[DFT-PBEsol] CaKNb2O6 in Cmmm, No. 65, +1.5% shear strain between [010] and [001]: calculated band gap = 0.0 eV
[r2SCAN+D3(BJ)] IrPO2F6 in Cmmm (remark: doubtful): hole effective mass (harmonic mean over directions) = 5.363 m_0
[DFT-PBEsol] Fe2Pd5Ni2Si in P4/mmm: crystallographic density Dx = 10.02 g/cm³, mean NN distance = 2.574 Å, length of lattice vector a = 2.731 Å, c = 17.53 Å, ⟨d⟩ from the Pd site to its 12 NNs = 2.650 Å
[DFT-PBEsol] BiOI, sheet: conduction band minimum below the vacuum level = 4.7 eV
[PET-MAD-S 1.6 (machine-learned potential)] Cs2HfK2S4 in C222, No. 21 (remark: without LO-TO splitting): highest phonon wavenumber at q = 0 (without LO–TO splitting) = 373 cm-1
[DFT-PBEsol] CrCsH6MgRb in P3m1, No. 156, spins alternating (10-10) planes: largest local magnetic moment (spin contribution) = 1.491 μB, energy difference ΔE relative to the ferromagnetically initialised solution = 1.85 meV per Cr atom
[DFT-PBEsol] TiMnCo2 in P4/mmm: electronic DOS in a window of about ±0.2 eV centered on the Fermi energy = 0.532 states/eV per atom, average Fermi velocity = 2.901 10⁵ m/s, spin polarisation in the vicinity of the Fermi level = 0.17 %, largest local magnetic moment (spin contribution) = 3.020 μB, MAE per atom (> 0 for easy axis) = 0.004 meV per atom, magnetocrystalline anisotropy energy density (positive for an easy axis) = 0.052 MJ/m³
[N12] S2Se4V2W in P3m1, No. 156, +4.5% shear strain between [11-20] and [1-100]: total magnetic moment per atom = 0.1 Bohr magnetons per atom